Computed values

| Formula | Symmetry | System | Functional | Remark | Result |
|---|---|---|---|---|---|
| NF3 adsorbed on α-cristobalite SiO2(101) with 4.9 F per nm² | - | coverage 0.61 per nm², intact | HSE06-D3//r²SCAN+rVV10 | not checked against measurements | adsorption energy E_ads (negative = exothermic) -0.13 eV |
| GeO2 (rutile, P4₂/mnm, clean (110) surface) | - | reaction Ge* + 4 Hacac(g) → Ge vacancy holding 4 H + Ge(acac)4(g) at a top Ge atom (originally bonded to 5 O), in-plane supercell area: 1.43 nm2 | rev-vdW-DF2//r²SCAN+rVV10 | r2SCAN+rVV10 missed its lab check on which materials etch; sensitive to the slab's thickness | overall energy of reaction per atom etched -0.63 eV |
| bare monoclinic HfO2(-111) | - | C atom (bonded to 3 H and C; one of 2 alike) of intact adsorbed iPrOH, coverage 0.76 per nm² | r²SCAN ΔSCF on r²SCAN+rVV10 geometries | not checked against measurements | C 1s core-level shift (CLS) relative to C bonded to 3 H and C in gas-phase iPrOH, averaged over 2 such atoms -0.29 eV; initial-state part of the C 1s shift (relative to C bonded to 3 H and C in gaseous iPrOH, a mean over 2 such atoms) 0.75 eV; final-state (screening) part of the C 1s shift (relative to C bonded to 3 H and C in gaseous iPrOH, a mean over 2 such atoms) -1.04 eV |
| Ge(100)-(2×1), with one H on each dimer atom | - | reaction Ge-H* + AlMe3 → Ge-Me* + AlHMe2 (ligand's swap with surface hydrogen), 1.28 nm² cell | ωB97M-V//r²SCAN+rVV10 | not checked against measurements | adsorption energy before reaction (negative if bound) -0.63 eV; reaction energy ΔE, separated reactants → separated products 0.15 eV; reaction energy ΔE, separated reactants → adsorbed products (before desorption) -0.51 eV; desorption energy of the volatile product 0.67 eV |
| wurtzite CdS (P63mc) with I on 2.78% of the S sites (5.5×10²⁰ cm⁻³) | - | periodic array of neutral dopants, at the undoped r2SCAN+rVV10 lattice, no spin-orbit coupling | HSE06 on r²SCAN geometries | this method missed its lab check | c-axis electron conductivity mass of the pristine host under equivalent rigid-band n-type doping 0.338 m_e; Drude effective mass transverse to the c axis of the dopant-free host with the same number of electrons in rigid bands 0.370 m_e |
| AlN | - | scandium-germanium pair (Sc_Al–Ge_Al), charge 0, spin 1/2, about C1 symmetry, nucleus: N with 3 Al at 1.88 to 1.91 Å and 1 Ge at 1.93 Å, 1.93 Å from the atom with the most spin | HSE06 | this charge is never the stable one | nitrogen-14 hyperfine interaction tensor eigenvalue closest to zero 40.2 MHz; ¹⁴N A-tensor eigenvalue of intermediate magnitude 40.4 MHz; A(¹⁴N) principal value (largest in magnitude) 50.7 MHz; core-polarization correction to the ¹⁴N Fermi-contact hyperfine coupling -2.65 MHz |
| Si substituting for Cu at the Σ5 (210)[001] symmetric tilt grain boundary in fcc Cu | - | one Si atom per 0.14 nm² of boundary, pulled along its normal at 0 K with the lateral lattice held, 30-site bicrystal 3.6 Å across at its narrowest with boundaries 12 Å apart, strain counted from the clean bicrystal's length, tension positive | r²SCAN | - | axial stress at an applied strain of 14.25% 17.4 GPa; axial stress at an applied strain of 18% 12.8 GPa |
| Zn4SeS3 | P-43m, #215 | iodine-for-sulfur substitution (I_S), ordered alloy | DD-RSH-CAM | - | d_NN(I–Zn) at q = +1 2.73 Å; off-center displacement of I (charge state +1) 0.01 Å |
| amorphous In-Ga-Zn-O (In:Ga:Zn = 2:1:1) | - | O atom (neighbours Ga at 1.87 Å (which has 5 O), In at 2.08 Å (4 O), In at 2.21 Å (5 O); 1.61 Å from the defect) at an O vacancy (charge +2; the missing O was bonded to 2 In, 1 Ga and 1 Zn; nearest metals In at 2.1 Å, Ga at 2.4 Å, In at 2.7 Å, Zn at 2.7 Å and In at 3.5 Å), 1 eV line broadening, absolute energy scale set by the measured peak of ZnO | r²SCAN with a full core hole | not checked against measurements; a learned potential made the glass | O K-edge XAS peak cross-section (1st of 3 peaks) 1.12 Mb; O K-edge absorption cross section at the 2nd of 3 peaks 0.65 Mb; oxygen K-edge X-ray absorption cross section at peak 3 of 3 0.48 Mb |
| (0001)-oriented wurtzite Al0.86B0.14N between short-circuited niobium-terminated NbN(111) electrodes | - | single-domain film of 8 cation layers, zigzag-chain ordering of the minority cation, NaCl-type NbN coherently strained to the film | TASK on r²SCAN+rVV10 geometries | not checked against measurements; an electrode reconstructed; an interface reacted | E_z in the film (+z along the out-of-plane polarization) 2.7 MV/cm |
| O vacancy with added H and F near the interface of nitrided SiO2 on the polar faces of 4H-SiC | - | Si-face (0001) 4H-SiC/nitrided a-SiO2 interface 1, 0.9 Å on the SiO2 side | TASK | one site in one model; a metastable level in HSE06; the same calculation in HSE06 missed its lab check | thermodynamic charge-state transition energy (+2/+1) measured from the valence band top of 4H-SiC 1.24 eV |
| amorphous In-Ga-Zn-O (In:Ga:Zn = 1:3:6) | - | O atom (neighbours Ga at 1.82 Å (which has 4 O), Ga at 1.90 Å (3 O), Zn at 1.97 Å (4 O); 2.62 Å from the defect) at an O vacancy holding one H (charge +1; as H on metal; the missing O was bonded to 1 Ga and 2 Zn; nearest metals Zn at 1.8 Å, Ga at 1.8 Å, Ga at 2.8 Å, Zn at 2.9 Å and Zn at 3.4 Å) | r²SCAN ΔSCF | not checked against measurements; a learned potential made the glass; without the cell's charged background, about 0.2 eV higher per unit of positive charge | E_B(O 1s) − ⟨E_B(O 1s, defect-free film)⟩ -0.07 eV |
| hydroxylated hexagonal La2O3(0001) with 10.0 × 10¹⁴ OH per cm² | - | band of the bend of OH bonded to three La (the 4th highest in wavenumber of 4 such; one mode per cell) at the reacting site before the step O-H* + HfCl4 → O-HfCl3* + HCl, slab model with a cell area of 1.2 nm² | r²SCAN+rVV10 | such values missed their lab check in r2SCAN+rVV10; one of several forms of this termination | vibrational frequency in the harmonic approximation 501 cm^-1 |
| amorphous In-Ga-O with In:Ga = 1:5 | - | O atom (bonded to 1 In and 2 Ga at 1.82 to 2.09 Å), defect-free, melt-quenched sample 6 | r²SCAN with semicore states | such values missed their lab check; a learned potential made the glass | ¹⁷O quadrupole coupling constant (C_Q) 6.01 MHz |
| HfZrO4 | Pc, #7 | tungsten-aluminum pair (W_Hf–Al_Hf), polar orthorhombic phase, Hf and Zr in alternate (001) planes, charge -1, spin 1, about C1 symmetry, nucleus: Zr with 7 O at 2.09 to 2.29 Å, 3.38 Å from the atom with the most spin | PBEsol on HSE06 geometries | not checked against measurements | ⁹¹Zr quadrupole coupling constant C_Q 30.0 MHz |
| product complex for the gas-phase ligand-exchange reaction AlH(CH3)2 + TiCl4 → AlH(CH3)Cl + Ti(CH3)Cl3 | - | multiplicity = 1 | ωB97X-D3(BJ) | - | aluminum–carbon distance for the bond that the reaction cleaves 3.76 Å; Mayer bond index of the Al-C bond that the reaction cleaves 0.00; titanium–chlorine distance for the bond that the reaction cleaves 2.72 Å; Mayer bond index of the Ti-Cl bond that the reaction cleaves 0.35; aluminum–chlorine distance for the bond that the reaction forms 2.17 Å; aluminum-chlorine bond order from Mayer analysis for the bond that the reaction forms 0.89 |